bare InAs(110) surface, reaction Ga(C2H5)3(g) → Ga(C2H5)2* + C2H5* (dissociative adsorption; Ga(C2H5)2 goes to the As atom and C2H5 to the In atom) at two bonded surface atoms (bare In and bare As), 1.57 nm² cell by r2SCAN+rVV10 => Ga-As internuclear distance across the new bond in the optimized product structure 2.41 Å, C-In internuclear distance across the new bond in the optimized product structure 2.19 Å